First-principles data

r2SCAN molecular dynamics run on Si(100)-(2×1):Cl with one Cl per dimer Si atom, recoil ejection of SiCl from the surface, one run with SiCl recoiling as a unit at an initial 9.525 eV along the outward normal, bound to the surface by 3 Si–Si bonds, its Si starting 1.94 Å below the uppermost atom, 1.18 nm² supercell at 0 K finished: ΔE_pot at 9.72 fs = 0.94 eV, ΔE_pot at 20.2 fs = 2.77 eV, ΔE_pot at 33.86 fs = 4.80 eV, ΔE_pot at 50.64 fs = 6.03 eV, ΔE_pot at 69.3 fs = 6.54 eV, ΔE_pot at 91.64 fs = 6.56 eV